Simulation summary

CuCdZnAlTe4 [Pc] was studied in an optimally tuned hybrid (PBE-based, with a spin-orbit correction), where its min. direct gap minus Eg (optimally tuned hybrid DFT) equals 0.00 eV.
In2Te5(I) [Cc] was studied in an optimally tuned hybrid (PBE-based, with a spin-orbit correction), where its min. direct gap minus Eg (optimally tuned hybrid DFT) equals 0.20 eV.
Within an optimally tuned hybrid (PBE-based, with a spin-orbit correction), CuMg2AlS4 [Pmn21] is found to have a min. direct gap minus Eg (optimally tuned hybrid DFT) of 0.00 eV.
boron nitride [P63/mmc] was studied in an optimally tuned hybrid (PBE-based), where its min. direct gap minus Eg (optimally tuned hybrid DFT) equals 0.02 eV, its tuned short-range exact-exchange mixing parameter equals 31.4 % and its spread Ω of the Wannier function used in the optimal tuning equals 1.33 Å².
Within an optimally tuned hybrid (PBE-based, with a spin-orbit correction), ordered Sb2Te0.5S2.5 [Pmn21] is found to have a min. direct gap minus Eg (optimally tuned hybrid DFT) of 0.12 eV.
Rb2Si4O9 [P-1] was studied in an optimally tuned hybrid (PBE-based, with a spin-orbit correction), where its min. direct gap minus Eg (optimally tuned hybrid DFT) equals 0.00 eV.
Al2Si5C5N2 [R3m] was studied in an optimally tuned hybrid (PBE-based), where its min. direct gap minus Eg (optimally tuned hybrid DFT) equals 1.37 eV, its tuned short-range exact-exchange mixing parameter equals 26.7 % and its spread Ω of the Wannier function used in the optimal tuning equals 1.89 Å².
LiCu3Re6Te3S8 [R-3c] was studied in an optimally tuned hybrid (PBE-based, with a spin-orbit correction), where its min. direct gap minus Eg (optimally tuned hybrid DFT) equals 0.02 eV.
Within an optimally tuned hybrid (PBE-based, with a spin-orbit correction), HfSnO4 [P21212] is found to have a min. direct gap minus Eg (optimally tuned hybrid DFT) of 0.02 eV.
CsIn5(TeO3)4Br8 [P1] was studied in an optimally tuned hybrid (PBE-based, with a spin-orbit correction), where its min. direct gap minus Eg (optimally tuned hybrid DFT) equals 0.00 eV.
BSO4F [R3] was studied in an optimally tuned hybrid (PBE-based), where its min. direct gap minus Eg (optimally tuned hybrid DFT) equals 0.08 eV, its tuned short-range exact-exchange mixing parameter equals 38.8 % and its spread Ω of the Wannier function used in the optimal tuning equals 0.83 Å².
Within an optimally tuned hybrid (PBE-based, with a spin-orbit correction), Ba2SrTe3 [Immm] is found to have a min. direct gap minus Eg (optimally tuned hybrid DFT) of 0.53 eV.
ZnAl2GeN4 [I-42m] was studied in an optimally tuned hybrid (PBE-based, with a spin-orbit correction), where its min. direct gap minus Eg (optimally tuned hybrid DFT) equals 0.00 eV.
GaGeO2N [C2/m] was studied in an optimally tuned hybrid (PBE-based, with a spin-orbit correction), where its min. direct gap minus Eg (optimally tuned hybrid DFT) equals 0.38 eV.
Tl2Si2O5 [Pbcn] was studied in an optimally tuned hybrid (PBE-based, with a spin-orbit correction), where its min. direct gap minus Eg (optimally tuned hybrid DFT) equals 0.30 eV.